Simulation summary

Within DFT (PBEsol), ZnPdO2 (Pmna) is found to have a calculated minimum direct band gap of 1.114 eV. K2TaNbO6 (C2) was studied in r2SCAN meta-GGA, where its E_f equals -2.78 eV per atom. Within DFT (PBEsol), TlAlAs2 (P4/mmm) (at 1.5 GPa) is found to have a lattice parameter a of 3.489 Å, a unit-cell parameter c of 6.807 Å, a ρ_calc of 7.639 g/cm3, an average nearest-neighbor distance of 2.771 Å, a d_min(Al–first shell) of 2.771 Å and a longest Al–X distance (X = first-shell neighbor) of 2.771 Å. NbWSSe3 (P3m1) (+2% biaxial strain in the (0001) plane) was studied in DFT (PBE), where its electronic density of states near the Fermi level (within about 0.2 eV) equals 0.504 states/eV per atom. TiSn2N4 (I-42d) was studied in PET-MAD-S 1.6 (machine-learned potential), where its VRH shear modulus G equals 48.92 GPa, its VRH-averaged elastic modulus E equals 131.6 GPa, its single-crystal elastic constant C11 equals 168.7 GPa, its single-crystal elastic constant C12 equals 129.5 GPa, its single-crystal elastic constant C13 equals 120.3 GPa and its single-crystal elastic constant C33 equals 196.3 GPa. Within BLYP, CuCoOS (Cm) is found to have an electronic density of states near the Fermi level (within about 0.4 eV) of 0.768 states/eV per atom and a largest on-site spin moment of 2.211 Bohr magnetons. Within MACE-MPA-0 (machine-learned potential), Hf2ZrSnO8 (R3m) is found to have a V/N of 11.1 A^3/atom. A sheet of TiSn2S3Se3 (-0.5% uniaxial strain along a shortest lattice vector) was studied in r2SCAN meta-GGA (remark: doubtful), where its EA equals 6.01 eV. Within DFT (PBEsol), RuAl3 (P42/mnm) is found to have a V/N of 17.2 A^3/atom. Within DFT (PBE), InGa2AlO6 (Cm) (at 3 GPa) is found to have a longest O–X distance (X = first-shell neighbor) of 2.166 Å and a (V − V0)/V0 of -2.309 %. NaCl-type CdTe was studied in r²SCAN+rVV10, where its electronic density of states near the Fermi level (within about 0.2 eV) equals 0.340 states/eV per atom and its mean magnitude of the group velocity on the Fermi surface equals 5.110 10⁵ m/s. TlNbSe2Te2 (P-6m2) was studied in DFT-LDA, where its electronic density of states near the Fermi level (within about 0.2 eV) equals 1.134 states/eV per atom. Within DFT (PBE), Li2TaSbO6 (C2/m) is found to have a calculated bandgap of 3.38 eV. Sr2TiSnO6 (Pmm2) was studied in r2SCAN meta-GGA, where its calculated minimum direct band gap equals 3.170 eV. ordered In0.8Al0.2Sb (R3m) was studied in PET-MAD-S 1.6+D3(BJ) (machine-learned potential), where its K0 equals 46 GPa. V2PtNiSi2 (R3m) was studied in DFT (PBEsol), where its E_f equals -0.40 eV per atom.